Computed values

With PET-MAD-S 1.6 (machine-learned potential), we obtain for orthorhombic ScZr$_2$Cu$_3$Al$_3$ [Amm2, no. 38] (remark: without LO-TO splitting) an ω$_{max}$(Γ) of 335 cm⁻¹. With r²SCAN, we obtain for La8Pt2Se2TeS3 [C2/m] (-0.75% biaxial strain in the (100) plane) an atomic volume of 27.9 Å³/atom.